When ZnO(0001̄) with a Pt₂Si overlayer is calculated with r²SCAN with HSE06 band edges (remark: this method failed its lab check), the Schottky barrier Φ_n is 1.16 eV and the Schottky barrier Φ_p is 1.34 eV.

We ran r²SCAN+rVV10 with HSE06 band edges on AgGaS₂(101) with a CuAl(001) overlayer (remark: this method failed a lab check: a barrier's change between two metals on one substrate) and found that its Schottky barrier Φ_n is 0.80 eV and its Schottky barrier Φ_p is 1.47 eV.

When TiO₂(101) [I4₁/amd] on ZrS₃(001) is calculated with r²SCAN+rVV10, the interfacial work of separation is 0.29 J/m², the shortest interatomic distance across the interface is 3.08 Å and the interfacial dipole is 0.28 eV.

When a crystalline MoNi electrode on amorphous HfO₂ is calculated with r²SCAN (remark: a learned potential made the glass; this method failed its lab check), the effective work function is 4.220 eV.

When In(101) on ZnWO4(010) (wolframite structure) is calculated with r²SCAN+rVV10, the interface distance d_int is 2.58 Å.

We ran r²SCAN+rVV10 with HSE06 band edges on TeO₃(0001) with a ScPd₃(111) overlayer (remark: this method failed a lab check: a barrier's change between two metals on one substrate) and found that its Schottky barrier Φ_n is 0.23 eV and its Schottky barrier Φ_p is 2.91 eV.

We ran r²SCAN on TaRh3 on c-BN(001) and found that its areal energy density of the interface is 4.22 J/m².

We ran r²SCAN on a crystalline ZrC electrode on amorphous HfO₂, with 2 interfacial O atoms per nm² (remark: a learned potential made the glass; this method failed its lab check) and found that its effective work function is 3.456 eV.

When InAlAs₂(001) with a Zr₂Cu overlayer is calculated with r²SCAN, the areal energy density of the interface is -0.65 J/m².

We ran r²SCAN with HSE06 band edges on HfN on InGaP2(110) (remark: this method failed a lab check: a barrier's change between two contacts on one III–V crystal; this method failed a lab check: a barrier's change between two nitrides or other such compounds on Si or Ge) and found that its Schottky barrier Φ_n is 0.79 eV and its Schottky barrier Φ_p is 0.94 eV.

When the GaAs₀.₇₅P₀.₂₅/Ge₀.₉₆₈₇₅Sn₀.₀₃₁₂₅ heterojunction (substrate: Ge(110)) is calculated with HSE06 with spin–orbit coupling, the valence-band edge of GaAs₀.₇₅P₀.₂₅ above that of Ge₀.₉₆₈₇₅Sn₀.₀₃₁₂₅ is -0.732 eV, the computed bandgap of GaAs₀.₇₅P₀.₂₅ is 1.472 eV and the computed bandgap of Ge₀.₉₆₈₇₅Sn₀.₀₃₁₂₅ is 0.579 eV.

When AgAlO₂(112̄0) with a Pr(0001) overlayer is calculated with r²SCAN+rVV10 with HSE06 band edges (remark: this method failed a lab check: a barrier's change between two metals on one substrate; 4f levels left out), the Schottky barrier Φ_n is 0.51 eV and the Schottky barrier Φ_p is 2.37 eV.